Crystal & Case & Theory & Isotropic ⁹Be hyperfine coupling a [MHz] & Axial ⁹Be hyperfine coupling b (A∥ = a + 2b) [MHz] & Quadrupole coupling eQVzz/h of ⁹Be [MHz] & Net spin on the atom (in its Voronoi cell) [electrons] \\
\hline
diamond (C) & O$_{C}$–Be$_{C}$ center, charge +1, spin 1/2, about Cs symmetry, nucleus: Be with 3 C at 1.63 to 1.75 Å and 1 O at 1.64 Å, part of the defect, 1.75 Å from the atom with the most spin & DD-PBE0 on HSE06 geometries & 2.65 & -3.69 & -1.98 & 0.110 \\